[r²SCAN + Boltzmann transport with a constant mean free path] hexagonal CaAuBi in P63mc, No. 186, cell and coordinates from the r²SCAN meta-GGA (remark: this method missed its lab check; without dispersion, so weakly bound layers or chains may lie too far apart; its Fermi surface is small, so slight doping could change this greatly; the mean Hall coefficient's sign depends on the scattering that is assumed; the bands' parts of the mean Hall coefficient nearly cancel, so unequal scattering could change even its sign; so anisotropic that a polycrystal's value can lie far from the mean): ordinary weak-field Hall coefficient at 295 K (negative if electron-like) (field along a) = 44.1 ×10⁻¹⁰ m³/C, ordinary weak-field Hall coefficient at 295 K (negative if electron-like) (field along c) = -58.6 ×10⁻¹⁰ m³/C, ordinary weak-field Hall coefficient at 295 K (negative if electron-like) (averaged over directions) = 9.88 ×10⁻¹⁰ m³/C
[r²SCAN + spin-orbit coupling + Boltzmann transport with a constant mean free path] tetragonal Hf3Te2 in I4/mmm, No. 139, cell and coordinates from the r²SCAN meta-GGA (remark: the same calculation in r2SCAN missed its lab check; without dispersion, so weakly bound layers or chains may lie too far apart; so anisotropic that a polycrystal's value can lie far from the mean): ordinary weak-field Hall coefficient at 295 K (negative if electron-like) (field along a) = 4.34 ×10⁻¹⁰ m³/C, ordinary weak-field Hall coefficient at 295 K (negative if electron-like) (field along c) = -4.39 ×10⁻¹⁰ m³/C, ordinary weak-field Hall coefficient at 295 K (negative if electron-like) (averaged over directions) = 1.43 ×10⁻¹⁰ m³/C
[LAK + Boltzmann transport with a constant relaxation time] cubic La3Ga in Pm-3m, No. 221, cell and coordinates from the r²SCAN meta-GGA (remark: the same calculation in r2SCAN missed its lab check on Hall coefficients for a constant mean free path; the lattice has imaginary phonons at 295 K in one or more functionals): ordinary weak-field Hall coefficient at 295 K (negative if electron-like) = -1.36 ×10⁻¹⁰ m³/C
[HSE06 + Boltzmann transport with a constant mean free path] monoclinic LaPt2Ge2 in P21/c, No. 14, r²SCAN geometry, b < c < a setting (remark: the same calculation in r2SCAN missed its lab check; so anisotropic that a polycrystal's value can lie far from the mean): ordinary weak-field Hall coefficient at 295 K (negative if electron-like) (averaged over directions) = 0.643 ×10⁻¹⁰ m³/C
[LAK + Boltzmann transport with a constant relaxation time] orthorhombic K2SrIn7 in Cmcm, No. 63, crystal structure from r²SCAN, cell edges a, b, c in order of increasing length (remark: the same calculation in r2SCAN missed its lab check on Hall coefficients for a constant mean free path): ordinary weak-field Hall coefficient at 295 K (negative if electron-like) (field along a) = -4.67 ×10⁻¹⁰ m³/C, ordinary weak-field Hall coefficient at 295 K (negative if electron-like) (field along b) = 13.5 ×10⁻¹⁰ m³/C, ordinary weak-field Hall coefficient at 295 K (negative if electron-like) (field along c) = 15.8 ×10⁻¹⁰ m³/C, ordinary weak-field Hall coefficient at 295 K (negative if electron-like) (averaged over directions) = 8.21 ×10⁻¹⁰ m³/C
[LAK + Boltzmann transport with a constant relaxation time] rock-salt yttrium monoantimonide in Fm-3m, No. 225, cell and coordinates from the r²SCAN meta-GGA (remark: the same calculation in r2SCAN missed its lab check on Hall coefficients for a constant mean free path; without dispersion, so weakly bound layers or chains may lie too far apart; the mean Hall coefficient's sign depends on the scattering that is assumed): ordinary weak-field Hall coefficient at 295 K (negative if electron-like) = 6.33 ×10⁻¹⁰ m³/C
[HSE06 + Boltzmann transport with a constant relaxation time] cubic ScNi in Pm-3m, No. 221, cell and coordinates from the r²SCAN meta-GGA (remark: the same calculation in r2SCAN missed its lab check on Hall coefficients for a constant mean free path): ordinary weak-field Hall coefficient at 295 K (negative if electron-like) = -0.329 ×10⁻¹⁰ m³/C
[r²SCAN + Boltzmann transport with a constant mean free path] hexagonal Zr5Pb3Te in P63/mcm, No. 193, cell and coordinates from the r²SCAN meta-GGA (remark: this method missed its lab check; the bands' parts of the mean Hall coefficient nearly cancel, so unequal scattering could change even its sign): ordinary weak-field Hall coefficient at 295 K (negative if electron-like) (field along a) = 18.2 ×10⁻¹⁰ m³/C, ordinary weak-field Hall coefficient at 295 K (negative if electron-like) (field along c) = -20.5 ×10⁻¹⁰ m³/C, ordinary weak-field Hall coefficient at 295 K (negative if electron-like) (averaged over directions) = 5.26 ×10⁻¹⁰ m³/C
[r²SCAN + Boltzmann transport with a constant mean free path] PdAl in P213, r2SCAN structure (remark: this method missed its lab check): ordinary weak-field Hall coefficient at 295 K (negative if electron-like) = 7.16 ×10⁻¹⁰ m³/C
[r²SCAN + spin-orbit coupling + Boltzmann transport with a constant relaxation time] hexagonal YRh5 in P6/mmm, No. 191, cell and coordinates from the r²SCAN meta-GGA (remark: the same calculation in r2SCAN missed its lab check on Hall coefficients for a constant mean free path): ordinary weak-field Hall coefficient at 295 K (negative if electron-like) (field along a) = 0.955 ×10⁻¹⁰ m³/C, ordinary weak-field Hall coefficient at 295 K (negative if electron-like) (field along c) = 0.958 ×10⁻¹⁰ m³/C, ordinary weak-field Hall coefficient at 295 K (negative if electron-like) (averaged over directions) = 0.956 ×10⁻¹⁰ m³/C
[PBEsol + Boltzmann transport with a constant relaxation time] YNi2P2 in I4/mmm, r2SCAN structure (remark: the same calculation in r2SCAN missed its lab check on Hall coefficients for a constant mean free path): ordinary weak-field Hall coefficient at 295 K (negative if electron-like) (field along a) = 1.09 ×10⁻¹⁰ m³/C, ordinary weak-field Hall coefficient at 295 K (negative if electron-like) (field along c) = 1.83 ×10⁻¹⁰ m³/C, ordinary weak-field Hall coefficient at 295 K (negative if electron-like) (averaged over directions) = 1.34 ×10⁻¹⁰ m³/C
[PBEsol + Boltzmann transport with a constant mean free path] C15b Laves phase MgCu4Sn, cell and coordinates from the r²SCAN meta-GGA (remark: the same calculation in r2SCAN missed its lab check; the mean Hall coefficient's sign depends on the scattering that is assumed): ordinary weak-field Hall coefficient at 295 K (negative if electron-like) = 3.67 ×10⁻¹⁰ m³/C
[r²SCAN + spin-orbit coupling + Boltzmann transport with a constant relaxation time] orthorhombic SrPtSn in Pnma, No. 62, relaxed using the r2SCAN functional, b the shortest axis and c the longest (remark: the same calculation in r2SCAN missed its lab check on Hall coefficients for a constant mean free path; the mean Hall coefficient's sign depends on the scattering that is assumed): ordinary weak-field Hall coefficient at 295 K (negative if electron-like) (field along a) = 6.04 ×10⁻¹⁰ m³/C, ordinary weak-field Hall coefficient at 295 K (negative if electron-like) (field along b) = -3.45 ×10⁻¹⁰ m³/C, ordinary weak-field Hall coefficient at 295 K (negative if electron-like) (field along c) = 3.90 ×10⁻¹⁰ m³/C, ordinary weak-field Hall coefficient at 295 K (negative if electron-like) (averaged over directions) = 2.16 ×10⁻¹⁰ m³/C
[LAK + Boltzmann transport with a constant relaxation time] tetragonal LaIr2Ge2 in P4/nmm, No. 129, cell and coordinates from the r²SCAN meta-GGA (remark: the same calculation in r2SCAN missed its lab check on Hall coefficients for a constant mean free path; a component's sign depends on the scattering that is assumed; so anisotropic that a polycrystal's value can lie far from the mean): ordinary weak-field Hall coefficient at 295 K (negative if electron-like) (field along a) = 5.99 ×10⁻¹⁰ m³/C, ordinary weak-field Hall coefficient at 295 K (negative if electron-like) (field along c) = -0.169 ×10⁻¹⁰ m³/C, ordinary weak-field Hall coefficient at 295 K (negative if electron-like) (averaged over directions) = 3.94 ×10⁻¹⁰ m³/C
[HSE06 + Boltzmann transport with a constant relaxation time] tetragonal YAu2 in I4/mmm, No. 139, cell and coordinates from the r²SCAN meta-GGA (remark: the same calculation in r2SCAN missed its lab check on Hall coefficients for a constant mean free path; the mean Hall coefficient's sign depends on the scattering that is assumed): ordinary weak-field Hall coefficient at 295 K (negative if electron-like) (field along a) = -3.35 ×10⁻¹⁰ m³/C, ordinary weak-field Hall coefficient at 295 K (negative if electron-like) (field along c) = 1.41 ×10⁻¹⁰ m³/C, ordinary weak-field Hall coefficient at 295 K (negative if electron-like) (averaged over directions) = -1.76 ×10⁻¹⁰ m³/C
[HSE06 + Boltzmann transport with a constant mean free path] tetragonal Nb3Be2 in P4/mbm, No. 127, cell and coordinates from the r²SCAN meta-GGA (remark: the same calculation in r2SCAN missed its lab check): ordinary weak-field Hall coefficient at 295 K (negative if electron-like) (field along a) = 1.34 ×10⁻¹⁰ m³/C, ordinary weak-field Hall coefficient at 295 K (negative if electron-like) (field along c) = 3.70 ×10⁻¹⁰ m³/C, ordinary weak-field Hall coefficient at 295 K (negative if electron-like) (averaged over directions) = 2.13 ×10⁻¹⁰ m³/C